Simulation summary

Formula	Symmetry	Case	Method	Work function Φ [eV]
Sr2RhO4(101)	#139	outermost layer half a plane of Sr, subsurface O	r²SCAN	2.54